First-principles data

With harmonic transition-state theory on rev-vdW-DF2, we obtain for the reaction Rh(acac)(cod)* → Rh(acac)* + cod* on Rh(111) precovered with 5.7 CO per nm² (1.57 nm² cell, acac: acetylacetonate, cod: 1,5-cyclooctadiene) (remark: this method missed its lab check on clean surfaces' barriers; only an estimate, as no saddle converged; may be too fast, as any rise to the separated fragments isn't counted) a log10(k_f/s⁻¹) at 200 °C of -11.5, a log10(k_f/s⁻¹) at 300 °C of -7.0, a log10(k_f/s⁻¹) at 400 °C of -3.8 and a decadic logarithm of the reactive sticking coefficient at 300 °C in the absence of blocking by the layer of -2.4.

Calculations on the formation of HCO* and OH* from HCOOH* on molybdenum (110) precovered with C₆H₆ at an areal density of 1.7 × 10¹⁴ cm⁻² (1.75 nm² cell) with harmonic transition-state theory on rev-vdW-DF2 (remark: this method missed its lab check on clean surfaces' barriers) yield a log10(k_f/s⁻¹) at 200 °C of 12.2, a log10(k_f/s⁻¹) at 300 °C of 12.4, a log10(k_f/s⁻¹) at 400 °C of 12.5 and a log10 of the reverse rate coefficient in s⁻¹ per surface site at 300 °C, for unit coverages of the reacting species of -0.9.

Calculations on the dissociation of adsorbed CCHCHCHC to adsorbed CHCHCHC and C on the Ir(111) surface with atomic nitrogen preadsorbed at a coverage of 3.9 nm⁻² (1.03 nm² cell) with harmonic transition-state theory on r2SCAN+rVV10//rev-vdW-DF2 (remark: the same calculation in rev-vdW-DF2 missed its lab check on clean surfaces' barriers; the barrier may be too high, as the path starts above the reactants' lowest state; the saddle has no imaginary mode on a rigid slab; the layer rearranges into a higher form than its reference, and a lower one may exist) yield a log10(k_f/s⁻¹) at 200 °C of -6.9, a log10(k_f/s⁻¹) at 300 °C of -3.5, a log10(k_f/s⁻¹) at 400 °C of -1.1 and a log10 of the reverse rate coefficient in s⁻¹ per surface site at 300 °C, for unit coverages of the reacting species of 6.2.

Calculations on CHCCH* → CHC* + CH* on Hf/N-terminated HfN(100) with harmonic transition-state theory on RPBE//rev-vdW-DF2 (remark: the saddle is mainly another motion than the bond's breaking) yield a log10(k_f/s⁻¹) at 200 °C of -12.7, a log10(k_f/s⁻¹) at 300 °C of -8.2, a log10(k_f/s⁻¹) at 400 °C of -5.0 and a log10 of the reverse rate coefficient in s⁻¹ per surface site at 300 °C, for unit coverages of the reacting species of 5.4.